We ran r2SCAN+rVV10 on the (100) surface of Li2BeI4 [I-4] and found that its surface energy γ is 0.3 J/m2.
When antiperovskite Mn$_3$NiN [Pm$\bar{3}$m] is calculated with r²SCAN, the enthalpy of formation is -0.4 eV/atom.
When Ag$_2$ZnSnS$_4$ [I$\bar{4}$2m] is calculated with the RPA on formation and cohesion (on r2SCAN's orbitals) (remark: from white Sn), the formation energy in the random phase approximation is -0.50 eV/atom.
As measured, Ca2BN2Cl (orthorhombic) has a density of 2.523 g/cm³ (from X-ray cell). We ran r²SCAN on Ca2BN2Cl [Pnma] and found that its ρ is 2.52 g/cm3, its E$_{hull}$ (compound itself excluded from the hull) is -51 meV/atom and its cohesive energy of the solid is 5.30 eV/atom.